Simulation summary

Crystal	Space group	Case	Theory	Remark	Result
Hf<sub>2</sub>PdSi<sub>2</sub> (100) surface	No. 71	5.7 Å film	r2SCAN	-	surface energy 2.28 J/m²
ScZrRh<sub>2</sub>	No. 225	-	TM	doubtful: it includes the strain energy of another functional's geometry	formation energy -0.85 eV per atom